DFT results

single-layer MoSe2 capped with one H-MoSTe layer (Te-Mo-S, S outermost) in AbA-CaC stacking order, site order bottom to top, uppercase = anion, coherently strained layers | rev-vdW-DF2 with spin-orbit coupling (remark: not checked against measurements) | valence band maximum relative to the vacuum above (at 0.06 of the way from Γ to K) -6.145 eV | share of the valence band maximum on layer 1 from the bottom 2 % | share of the valence band maximum on layer 2 from the bottom 98 % | conduction band minimum relative to the vacuum above (at K) -5.395 eV | share of the conduction band minimum on layer 1 from the bottom 100 % | share of the conduction band minimum on layer 2 from the bottom 0.00 %
MgCl2 on HfS2 (antiparallel heterobilayer, AbC BaC stacking), site order bottom to top, uppercase = anion, coherently strained layers | LDA (remark: not checked against measurements) | valence band maximum relative to the vacuum above -6.311 eV | conduction band minimum relative to the vacuum above -5.360 eV
monolayer boron phosphide on a polar monolayer of α-In2Se3-type Ga2S3, 2×2 on √3×√3 cells, rotated by 30°, the polar layer strained to fit, the polar layer's dipole towards boron phosphide, which lies on its fourfold side | optB86b-vdW (remark: not checked against measurements) | valence band maximum relative to the vacuum above -5.296 eV | conduction band minimum relative to the vacuum above -4.379 eV
a bilayer of GaSe-type Ga2SSe (Se-Ga-Ga-S from the bottom) on GaSe in AbbA BccB stacking, sites lettered from the bottom, anions in capitals, strained to a common lattice | optB86b-vdW (remark: not checked against measurements) | valence band maximum relative to the vacuum above -5.969 eV | conduction band minimum relative to the vacuum above -4.404 eV
SnSSe on HfSe2 with the Se plane at the interface (Se-Sn-S upward), AbC AbC stacking, site order bottom to top, uppercase = anion, coherently strained layers | rev-vdW-DF2 (remark: not checked against measurements) | valence band maximum relative to the vacuum above -6.075 eV | conduction band minimum relative to the vacuum above -5.705 eV
bilayer of GaSe-type GaInS2 (S-In-Ga-S from the bottom) on SnS2 in AbC AbbA stacking, site order bottom to top, uppercase = anion, coherently strained layers | LDA (remark: not checked against measurements) | valence band maximum relative to the vacuum above -6.139 eV | conduction band minimum relative to the vacuum above -5.020 eV
a bilayer of GaSe-type In2SSe (S-In-In-Se from the bottom) in AbbA BaaB stacking, sites lettered from the bottom, anions in capitals | HSE06 on r²SCAN+rVV10 geometries (remark: not checked against measurements) | valence band maximum relative to the vacuum above (at 0.19 of the way from Γ to K) -6.255 eV | share of the valence band maximum on layer 1 from the bottom 60 % | share of the valence band maximum on layer 2 from the bottom 40 % | conduction band minimum relative to the vacuum above (at Γ) -4.195 eV | share of the conduction band minimum on layer 1 from the bottom 37 % | share of the conduction band minimum on layer 2 from the bottom 63 %
an antiparallel bilayer of CdI2-type ZnCl2 in AbC AcB stacking, sites lettered from the bottom, anions in capitals | rev-vdW-DF2 with spin-orbit coupling (remark: not checked against measurements) | valence band maximum relative to the vacuum above (at Γ) -7.917 eV | share of the valence band maximum on layer 1 from the bottom 53 % | share of the valence band maximum on layer 2 from the bottom 47 % | conduction band minimum relative to the vacuum above (at Γ) -3.679 eV | share of the conduction band minimum on layer 1 from the bottom 50 % | share of the conduction band minimum on layer 2 from the bottom 50 %
a bilayer of MoSSe (Se-Mo-S from the bottom) on MoSSe (S-Mo-Se from the bottom) in AbA BcB stacking, at -2% biaxial strain, sites lettered from the bottom, anions in capitals | LDA (remark: not checked against measurements) | valence band maximum relative to the vacuum above -6.178 eV | conduction band minimum relative to the vacuum above -4.835 eV
AbC/BcA-stacked SnSSe over ZrS2 (S, Sn and Se planes from the bottom up), site order bottom to top, uppercase = anion, coherently strained layers | HSE06 on r²SCAN+rVV10 geometries (remark: not checked against measurements) | valence band maximum relative to the vacuum above (at Γ) -6.489 eV | share of the valence band maximum on layer 1 from the bottom 0.00 % | share of the valence band maximum on layer 2 from the bottom 100 % | conduction band minimum relative to the vacuum above (at M) -4.925 eV | share of the conduction band minimum on layer 1 from the bottom 38 % | share of the conduction band minimum on layer 2 from the bottom 62 %
2L MoSi2N4 (parallel, AbBcBbA BcCaCcB), +4% in-plane biaxial strain, sites labeled bottom to top, uppercase for anions and lowercase for cations | HSE06 on r²SCAN+rVV10 geometries (remark: not checked against measurements) | valence band maximum relative to the vacuum above (at Γ) -5.389 eV | share of the valence band maximum on layer 1 from the bottom 97 % | share of the valence band maximum on layer 2 from the bottom 3 % | conduction band minimum relative to the vacuum above (at K) -4.090 eV | share of the conduction band minimum on layer 1 from the bottom 0.00 % | share of the conduction band minimum on layer 2 from the bottom 100 %
an antiparallel bilayer of GaSe-type AlSe in AbbA CbbC stacking, sites lettered from the bottom, anions in capitals | rev-vdW-DF2 with spin-orbit coupling (remark: not checked against measurements) | valence band maximum relative to the vacuum above (at 0.21 of the way from Γ to K) -5.761 eV | share of the valence band maximum on layer 1 from the bottom 50 % | share of the valence band maximum on layer 2 from the bottom 50 % | conduction band minimum relative to the vacuum above (at 0.92 of the way from Γ to M) -4.076 eV | share of the conduction band minimum on layer 1 from the bottom 50 % | share of the conduction band minimum on layer 2 from the bottom 50 %
pair of In2S3 monolayers isostructural with α-In2Se3 and stacked as AbBcA (lower, fourfold side down) and BaCcB (upper, fourfold side up), at 2 GPa vertical pressure, sites listed from the bottom up, capitals for anions | optB86b-vdW (remark: not checked against measurements; a layer's own planes slip at some shifts, so it may keep its form only by symmetry) | valence band maximum relative to the vacuum above -5.397 eV | conduction band minimum relative to the vacuum above -4.636 eV
monolayer PtSe2 on a polar monolayer of CuBiP2Se6, √3×√3 on 1×1 cells, rotated by 30°, the polar layer strained to fit, the polar layer's dipole away from PtSe2, which lies on its side without the Cu | HSE06 on r²SCAN+rVV10 geometries (remark: not checked against measurements) | valence band maximum relative to the vacuum above (at 0.47 of the way from Γ to M in the supercell's folded zone) -6.084 eV | share of the valence band maximum on layer 1 from the bottom 47 % | share of the valence band maximum on layer 2 from the bottom 53 % | conduction band minimum relative to the vacuum above (at 0.71 of the way from Γ to K in the supercell's folded zone) -4.195 eV | share of the conduction band minimum on layer 1 from the bottom 9 % | share of the conduction band minimum on layer 2 from the bottom 91 %
an NbOI2-type monolayer of TaOF2, relaxed from a polar start | r²SCAN (remark: not checked against measurements; it has no polar well) | valence band maximum relative to the vacuum above -5.952 eV | conduction band minimum relative to the vacuum above -5.301 eV
PtSSe (Se-Pt-S upward) on HfS2, AbC BaC stacked heterobilayer, site order bottom to top, uppercase = anion, coherently strained layers | r²SCAN+rVV10 (remark: not checked against measurements) | valence band maximum relative to the vacuum above (at 0.41 of the way from Γ to K) -6.663 eV | share of the valence band maximum on layer 1 from the bottom 2 % | share of the valence band maximum on layer 2 from the bottom 98 % | conduction band minimum relative to the vacuum above (at M) -5.964 eV | share of the conduction band minimum on layer 1 from the bottom 99 % | share of the conduction band minimum on layer 2 from the bottom 1 %
bilayer of GaSe-type GaInS2 (S-In-Ga-S from the bottom) on GaSe in AbbA BccB stacking, site order bottom to top, uppercase = anion, coherently strained layers | optB86b-vdW (remark: not checked against measurements) | valence band maximum relative to the vacuum above -5.622 eV | conduction band minimum relative to the vacuum above -4.508 eV
bilayer of GaSe-type GaInS2 (S-In-Ga-S from the bottom) on ZrS2 in AbC AccA stacking, site order bottom to top, uppercase = anion, coherently strained layers | LDA (remark: not checked against measurements) | valence band maximum relative to the vacuum above -6.103 eV | conduction band minimum relative to the vacuum above -5.125 eV
a bilayer of PtSSe (Se-Pt-S from the bottom) on SnS2 in AbC AbC stacking, sites lettered from the bottom, anions in capitals, strained to a common lattice | optB86b-vdW (remark: not checked against measurements) | valence band maximum relative to the vacuum above -6.500 eV | conduction band minimum relative to the vacuum above -6.093 eV
an antiparallel bilayer of GaSe-type AlS on PtS2 in AbC AccA stacking, sites lettered from the bottom, anions in capitals, strained to a common lattice | LDA (remark: not checked against measurements) | valence band maximum relative to the vacuum above -5.885 eV | conduction band minimum relative to the vacuum above -4.421 eV
pair of Al2Se3 monolayers isostructural with α-In2Se3 and stacked as AbBcA (lower, fourfold side down) and BaCcB (upper, fourfold side up), stacking order: bottom → top, anions: uppercase | optB86b-vdW (remark: not checked against measurements) | valence band maximum relative to the vacuum above -4.794 eV | conduction band minimum relative to the vacuum above -3.204 eV
bilayer of PtSSe (S-Pt-Se from the bottom) on PtSSe (Se-Pt-S from the bottom) in AcB AcB stacking, stacking order: bottom → top, anions: uppercase | HSE06 on r²SCAN+rVV10 geometries (remark: not checked against measurements) | valence band maximum relative to the vacuum above (at 0.23 of the way from Γ to K) -5.313 eV | share of the valence band maximum on layer 1 from the bottom 50 % | share of the valence band maximum on layer 2 from the bottom 50 % | conduction band minimum relative to the vacuum above (at 0.50 of the way from Γ to M) -4.115 eV | share of the conduction band minimum on layer 1 from the bottom 50 % | share of the conduction band minimum on layer 2 from the bottom 50 %
single-layer AgSbP2Se6 with the CuInP2S6 structure, relaxed from a polar start, dipole down | r²SCAN+rVV10 (remark: not checked against measurements; it has no polar well) | valence band maximum relative to the vacuum above (at 0.44 of the way from Γ to K) -5.612 eV | conduction band minimum relative to the vacuum above (at K) -4.014 eV
CdI2-type ZnCl2 on PtS2 in antiparallel AbC AcB stacking, site order bottom to top, uppercase = anion, coherently strained layers | r²SCAN+rVV10 (remark: not checked against measurements) | valence band maximum relative to the vacuum above (at 0.25 of the way from Γ to K) -6.460 eV | share of the valence band maximum on layer 1 from the bottom 97 % | share of the valence band maximum on layer 2 from the bottom 3 % | conduction band minimum relative to the vacuum above (at 0.46 of the way from Γ to M) -4.449 eV | share of the conduction band minimum on layer 1 from the bottom 99 % | share of the conduction band minimum on layer 2 from the bottom 1 %
a bilayer of PtSSe (S-Pt-Se from the bottom) on PtSe2 in AbC AcB stacking, sites lettered from the bottom, anions in capitals, strained to a common lattice | optB86b-vdW (remark: not checked against measurements) | valence band maximum relative to the vacuum above -4.905 eV | conduction band minimum relative to the vacuum above -4.389 eV
bilayer of CdI2-type ZnBr2 on SnSe2 with parallel layers in AbC/BcA stacking, site order bottom to top, uppercase = anion, coherently strained layers | rev-vdW-DF2 with spin-orbit coupling (remark: not checked against measurements) | valence band maximum relative to the vacuum above (at Γ) -5.886 eV | share of the valence band maximum on layer 1 from the bottom 100 % | share of the valence band maximum on layer 2 from the bottom 0.00 % | conduction band minimum relative to the vacuum above (at M) -5.327 eV | share of the conduction band minimum on layer 1 from the bottom 98 % | share of the conduction band minimum on layer 2 from the bottom 2 %
bilayer of H-MoSeTe (Se-Mo-Te from the bottom) on H-MoSeTe (Te-Mo-Se from the bottom) in AbA BcB stacking, stacking order: bottom → top, anions: uppercase | HSE06 on r²SCAN+rVV10 geometries (remark: not checked against measurements) | valence band maximum relative to the vacuum above (at Γ) -4.533 eV | share of the valence band maximum on layer 1 from the bottom 48 % | share of the valence band maximum on layer 2 from the bottom 52 % | conduction band minimum relative to the vacuum above (at K) -3.431 eV | share of the conduction band minimum on layer 1 from the bottom 100 % | share of the conduction band minimum on layer 2 from the bottom 0.00 %
monolayer boron phosphide on a polar monolayer of CuInP2Se6, 2×2 on 1×1 cells, the polar layer strained to fit, the polar layer's dipole towards boron phosphide, which lies on its side with the Cu | HSE06 on r²SCAN+rVV10 geometries (remark: not checked against measurements) | valence band maximum relative to the vacuum above (at K in the supercell's folded zone) -5.457 eV | share of the valence band maximum on layer 1 from the bottom 5 % | share of the valence band maximum on layer 2 from the bottom 95 % | conduction band minimum relative to the vacuum above (at K in the supercell's folded zone) -4.154 eV | share of the conduction band minimum on layer 1 from the bottom 8 % | share of the conduction band minimum on layer 2 from the bottom 92 %
bilayer of α-In2Se3-type In2Te3 (fourfold side down) on α-In2Se3-type In2Te3 (fourfold side up) in AcBbA BaAcB stacking, stacking order: bottom → top, anions: uppercase | rev-vdW-DF2 with spin-orbit coupling (remark: not checked against measurements) | valence band maximum relative to the vacuum above (at Γ) -5.467 eV | share of the valence band maximum on layer 1 from the bottom 50 % | share of the valence band maximum on layer 2 from the bottom 50 % | conduction band minimum relative to the vacuum above (at Γ) -5.187 eV | share of the conduction band minimum on layer 1 from the bottom 50 % | share of the conduction band minimum on layer 2 from the bottom 50 %
an NbOI2-type monolayer of TaOClI (Cl above, I below), relaxed from a polar start | PBEsol (remark: not checked against measurements; it has no polar well) | valence band maximum relative to the vacuum above -5.750 eV | conduction band minimum relative to the vacuum above -4.935 eV
bilayer of α-In2Se3-type Ga2Te3 (fourfold side down) on α-In2Se3-type Ga2Te3 (fourfold side up) in AcBbA BaAcB stacking, stacking order: bottom → top, anions: uppercase | HSE06 on r²SCAN+rVV10 geometries (remark: not checked against measurements; a layer's own planes slip at some shifts, so it may keep its form only by symmetry) | valence band maximum relative to the vacuum above (at 0.30 of the way from Γ to M) -5.551 eV | share of the valence band maximum on layer 1 from the bottom 50 % | share of the valence band maximum on layer 2 from the bottom 50 % | conduction band minimum relative to the vacuum above (at 0.96 of the way from Γ to M) -4.854 eV | share of the conduction band minimum on layer 1 from the bottom 50 % | share of the conduction band minimum on layer 2 from the bottom 50 %
HfSSe (Se-Hf-S upward) on HfS2, AbC AcB stacked heterobilayer, site order bottom to top, uppercase = anion, coherently strained layers | r²SCAN+rVV10 (remark: not checked against measurements) | valence band maximum relative to the vacuum above (at Γ) -6.036 eV | share of the valence band maximum on layer 1 from the bottom 0.00 % | share of the valence band maximum on layer 2 from the bottom 100 % | conduction band minimum relative to the vacuum above (at M) -5.008 eV | share of the conduction band minimum on layer 1 from the bottom 4 % | share of the conduction band minimum on layer 2 from the bottom 96 %